Simulation summary

[r2SCAN+rVV10] single Sn atom on freestanding 1H-MoS2 monolayer with two adjacent S vacancies in the top S layer, adsorbed from above (remark: this method missed its lab check): z − z_mid, with z_mid the mid-plane of the sheet = 2.35 Å
[rev-vdW-DF2] reaction CuI* + SiH3* → Cu* + SiH3I* on Cu(111) (remark: this method missed its lab check): barrier height from the separately adsorbed reactants = 1.02 eV
[r2SCAN+rVV10] 180° domain wall of (010) orientation in Zr0.750Ce0.250O2 in its polar orthorhombic Pca2_1 structure, inverted tetragonal order, polar layers lined up across the wall, wall region of Pbca type, single disorder realization, 168 sites: cell length a (monodomain) = 5.333 Å, lattice constant b (of a single domain) = 5.165 Å, single-domain lattice constant c = 5.203 Å
[HSE06] Al,Sc-codoped m-Hf0.5Zr0.5O2 (P21/c), 3.12% Al and 3.12% Sc per cation site, compensating V_O on 1.56% of O sites, relaxed lattice parameters and positions (zero stress), one Hf15Zr15AlScO63 SQS, no configurational averaging (remark: not checked against measurements): orientationally averaged ε_∞ = 4.33
[r2SCAN+rVV10] β-Si3N4(0001) with 6.0 OH and 6.0 NH per nm², reaction N-H* + MoOF4 → N-MoOF3* + HF, 1.50 nm² cell (remark: this method missed its lab check on barriers; a lower path may exist; includes a surface proton's move; the slab has a lower form): transition-state energy relative to the adsorbed state = 2.22 eV
[RPBE on r2SCAN geometries] ZrB2 [P6/mmm, No. 191], Al substituting for B (AlB) (remark: not checked against measurements; may not be converged with the cell's size): dissolution energy of Al with elemental bulk Al and B as reference states = 3.32 eV
[r2SCAN on HSE06 geometries] beta-Ga2O3 [C2/m], Co on Ga's site, charge +1, spin 1/2, on the Ga site with 6 O at a mean 2.00 Å, about Cs symmetry, nucleus: Ga with 6 O at 1.92 to 2.13 Å, 3.09 Å from the atom with the most spin, mean of 2 alike: ⁶⁹Ga quadrupolar coupling constant C_Q = 9.86 MHz, Voronoi atomic spin population ρ = 0.001 electrons
[r2SCAN + T-matrix and Boltzmann transport] zinc-blende Ge0.5Si0.5, Er substituting for Si (ErSi), ordered model, q = +1, Er relaxed off-site, without phonon–carrier scattering (remark: this method missed its lab check on dopants that give free carriers; rough, as its electronic state depends on the k-points; the real, disordered material conducts heat much less well; sensitive to a small gap between the defect's levels): lattice thermal conductivity at 300 K for a defect concentration of 1 × 10¹⁷ cm⁻³ = 125 W/mK, κ_ph (T = 300 K, n_def = 1 × 10¹⁸ cm⁻³) = 109 W/mK, lattice thermal conductivity (LTC) with 1 × 10^19 defects/cm^3 at T = 300 K = 68.9 W/mK, 300 K lattice thermal conductivity at a defect density of 1E20 cm-3 = 25.4 W/mK